| formula | system | functional | remark | result |
|---|---|---|---|---|
| amorphous In-Ga oxide (In:Ga = 1:5) | O atom (of those within 4 Å) whose 1s level changes most at an O vacancy (charge 0) | r2SCAN with half a core hole | such values missed their lab check; a learned potential made the glass; some sites include a lasting rearrangement of the glass | O K-edge XAS centroid (528–548 eV, 1 eV broadening, calibrated to the measured ZnO peak, averaged over the 15 O sites bonded to 3 Ga) 539.24 eV; O K-edge XAS centroid (528–548 eV, 1 eV broadening, calibrated to the measured ZnO peak), averaged over the 11 sites bonded to 1 In and 2 Ga 538.98 eV; O K-edge onset shift relative to the same atom without the defect, averaged over 32 sites -0.48 eV; change in onset energy of an atom's O K-edge absorption on introducing the defect, lowest of 32 sites -1.58 eV; shift in the O K-edge onset energy relative to the same atom in the defect-free structure, highest value among 32 sites 0.39 eV; 1σ scatter of the energy shift of the O K-edge XAS onset over 32 sites 0.45 eV |
| perovskite-type CaTiO3 with 2 Gd and 1 vacancy, both on the Ca sublattice, per 8 formula units | lowest in energy of the configurations tested, no applied stress, space group Pm | HSE06 on r2SCAN+rVV10 geometries | not checked against measurements; 4f levels left out | calculated E_gap 4.1 eV |
| monoclinic zirconium dioxide | C(i), spin-polarized, total moment 1 μB at charge state -1 and 0 μB at charge state -2, not the lowest-energy structure but a metastable one at charge state -2 | HSE06 + one-dimensional multiphonon theory | one charge is never the lowest (negative U); such values missed their lab check badly, and real capture can be far faster | direct MPE electron capture cross section at 300 K (initial charge -1) 1.1e-17 cm²; direct MPE electron capture cross section at 150 K (initial charge -1) 2.5e-18 cm²; direct MPE electron capture cross section at 450 K (initial charge -1) 2.4e-17 cm²; nonradiative electron capture coefficient at 300 K, direct multiphonon emission, for a center initially in charge state -1 7.7e-11 cm³/s; apparent activation energy for thermally activated electron capture, from σn(T) near 300 K, capture at charge -1 0.05 eV |
| gaseous SeH(CF3) | name: hydrido(trifluoromethyl)selenium | G0W0@ωB97X-D3(BJ)//ωB97X-D3(BJ) | - | binding energy of occupied level 7, counted from the highest, with levels of like energy grouped 19.2 eV |